Calculations on Cl migration by the interstitial mechanism in Mo3Al [Pm-3n] (at the highest saddle for diffusion in three dimensions, Cl next to 1 Al and 3 Mo) with r²SCAN yield a shortest Cl-Al interatomic distance of 2.06 angstrom, a shortest Cl-Mo interatomic distance of 2.15 angstrom, a distance between the Cl atom and the closest Al site of the perfect lattice of 1.50 angstrom and a Cl hop length of 2.47 angstrom.
Calculations on Cl substituting for Sc at the Σ5 (310)[001] symmetric tilt grain boundary in L12 Al3Sc (0.95 solute atoms per nm²) with r²SCAN yield a d_min(Cl-Al) of 2.50 angstrom, a d_min(Cl-Sc) of 2.57 angstrom and a grain boundary expansion relative to the clean boundary, measured along the boundary normal of 0.03 angstrom.